[r²SCAN] orthorhombic Au3CuSn4 (#51), uniaxial strain ε = +3% along [001]: density of states within about 0.4 eV of the Fermi level = 0.346 states/eV per atom
[GGA-PBE] orthorhombic Zr3N2O3 (#36), -2.25% (001) biaxial strain, out-of-plane dimension fixed: mean electron effective mass = 1.09 m_e
[r²SCAN] rock-salt SnSe (#225) (remark: doubtful): shear modulus (Hill average) = 32.33 GPa, Young's modulus (Hill average) = 80.85 GPa, elastic constant C44 = 20.04 GPa, Poisson's ratio (Hill average) = 0.250, longitudinal speed of sound in a polycrystal = 4.011 km/s, transverse speed of sound in a polycrystal = 2.315 km/s; vs measured: SnSe (Pnma): Poisson's ratio = 0.37 (ultrasonic pulse echo), transverse speed of sound = 1250 m/s (ultrasonic pulse echo); SnSe (α, Pnma): shear modulus = 16 GPa, Young's modulus = 39 GPa, longitudinal speed of sound = 2717 m/s
[GGA-PBEsol] monoclinic Mo2NbCN2 (#6), under biaxial strain of -2.4% in the (001) plane: lattice constant a = 4.937 Å, lattice constant b = 2.785 Å, lattice constant c = 5.260 Å, density = 8.429 g/cm³, mean distance to the nearest neighbour = 2.023 Å, shortest distance from N to its first shell of neighbours = 1.982 Å
[optB88-vdW] hexagonal ordered W0.5Mo0.5S2 (#187), uniaxial strain ε = -1% along [11-20]: hole mass (harmonic mean over directions) = 0.744 m_e, energy relative to the unstrained cell = 1.218 meV/atom, uniaxial stress, positive in tension = -2.156 GPa
[GGA-PBEsol] Ba3Fe2O5S (P4/mmm): density of states within about 0.4 eV of the Fermi level = 0.392 states/eV per atom, spin polarisation near the Fermi level = -27.54 %, largest spin moment on one atom = 3.183 μB
[WC] rutile SnO2: calculated smallest direct gap = 0.481 eV; vs measured: band gap = 3.7 eV (rutile, 0 K)
[MEAM (force field)] tetragonal Fe2CoNi (#123), under biaxial strain of +0.5% in the (001) plane: volume = 11.6 Å³/atom
[WC] BaSrRu2O6 (Imm2), -1% biaxial strain in the (001) plane: density of states within about 0.2 eV of the Fermi level = 0.533 states/eV per atom, spin polarisation near the Fermi level = -3.65 %, largest spin moment on one atom = 1.035 μB
[DFT-LDA] cubic Si3As4 (#215), with the lattice vectors of Ge3As4: bulk modulus = 48 GPa
[LDA (VWN)] monoclinic VPtS4 (#10), pressure: 2 GPa: density of states within about 0.2 eV of the Fermi level = 0.446 states/eV per atom, spin polarisation near the Fermi level = 67.87 %, largest spin moment on one atom = 0.992 μB
[PBE0] trigonal ZrHf2S4Se2 (#156), +1% (0001) biaxial strain, out-of-plane dimension fixed: calculated band gap = 1.96 eV